We ran DFT (r2SCAN) on N diffusion along the Σ3 (110) twist grain boundary in bcc Mo (remark: this method missed its lab check) and found that its segregation energy relative to the most stable site in bulk Mo (negative = favourable) is -1.37 eV.